Simulation summary

Compound & Symmetry & Functional & Theoretical band-gap energy [eV] \\
\hline
PdIn6 & P4/mmm & HSE12s+SOC & 0.0 \\
BaMoSe3 & Pm-3m & AM05 & 0.0 \\